V2CAs MAX phase by r²SCAN -> volume-normalised absorption cross-section of a small spherical particle in water over 400–700 nm 15 μm²/μm³, volume-normalised absorption cross-section of a small spherical particle in water over 700–1350 nm 4.5 μm²/μm³
K9O2Br3F [P-3m1, trigonal] by r2SCAN+rVV10 -> fluorine 2p occupation number per atom 5.8, band center ε_2p − E_F of occupied F states -7.16 eV
Ba2ScCl7 [P21] by r2SCAN+rVV10 -> elastic stiffness constant C44 13.5 GPa, elastic stiffness constant C55 6.8 GPa, elastic stiffness constant C66 9.1 GPa, elastic stiffness constant C15 4.2 GPa, elastic stiffness constant C25 0.9 GPa, elastic stiffness constant C35 2.3 GPa
Rb2PdRh2S4 [Fmmm, orthorhombic] by r²SCAN -> calculated minimum vertical gap between the valence and conduction bands 0.24 eV